First-principles data

compound, symmetry, method, result
TcRu3, "P-6m2, No. 187", anisotropic Eliashberg theory in r2SCAN, Tc within anisotropic Migdal-Eliashberg theory at the r2SCAN level 3.4 K
Th2IrS, "I41/amd, No. 141", r²SCAN, shear modulus G 42.5 GPa; E-modulus 112 GPa